Computed values

Crystal	Space group	System	Method	Result
orthorhombic CoPdGe₂ (cobalt palladium germanide)	Pmn2₁	-	PBEsol	largest Pd–ligand distance in the first coordination shell 2.915 Å
orthorhombic ordered PdGe₀.₅Si₀.₅	Pmc2₁	-	PBEsol	largest Pd–ligand distance in the first coordination shell 2.921 Å
orthorhombic PdAuSn₈ intermetallic	C222	-	r2SCAN	largest Pd–ligand distance in the first coordination shell 2.816 Å
monoclinic Pt₂PdNiSi₄ (platinum palladium nickel silicide)	Pm	+0.75% biaxial strain in the (001) plane	PBEsol	largest Pd–ligand distance in the first coordination shell 2.861 Å; strain component in the direction normal to (001) -0.752 %